First-principles data

Q: What does r2SCAN give for the Al–W complex (Al(Zr)–W(Hf)) in ordered Hf0.5Zr0.5O2 (Pc, #7) (ordered alloy structure)?
A: The (2+/1+) CTL above the VBM is 0.09 eV, the (1+/0) CTL above the VBM is 2.74 eV, the (0/1-) CTL above the VBM is 3.09 eV, the (1-/2-) CTL above the VBM is 3.96 eV and the (2-/3-) CTL above the VBM is 4.20 eV.

Task: estimate the r2SCAN result for a small electron polaron in LaTa3O9 (C2/m, #12) (remark: no self-trapped carrier was found).
Answer: self-trapping energy EST 0.00 eV

Task: estimate the r2SCAN result for the Al–La complex (Al(Hf)–La(Hf)) in monoclinic hafnium(IV) oxide (P2_1/c, #14) (remark: the host may rearrange around Al_Hf–La_Hf(0)).
Answer: pairing energy (Al(Hf)⁰ + La(Hf)⁰ → (Al(Hf)–La(Hf))⁰, energy cost of separating the pair) 1.76 eV

Task: estimate the r2SCAN result for the (100) facet of SrTeO3 (strontium tellurite) (P2_1/c, #14) (O-terminated, with Te beneath).
Answer: half the trace of the surface stress tensor (tensile positive) 0.8 N/m